According to LAK with a full core hole on r²SCAN geometries, an O atom (neighbours Ga at 1.80 Å (which has 4 O), Zn at 1.95 Å (4 O), In at 2.08 Å (3 O); 1.72 Å from the defect) at an O vacancy (charge 0; the missing O was bonded to 3 In and 1 Ga; nearest metals In at 2.2 Å, Ga at 2.2 Å, In at 2.4 Å, In at 2.8 Å and In at 3.0 Å) in low-density a-InGaZnO4 (ρ = 5.53 g/cm³) (broadening of 1 eV, energy axis shifted so the ZnO peak matches experiment) (remark: not checked against measurements; a learned potential made the glass) has a peak cross-section of the O K-edge absorption (1st of 2 peaks) of 1.13 Mb and a peak cross-section of the O K-edge absorption (2nd of 2 peaks) of 0.54 Mb.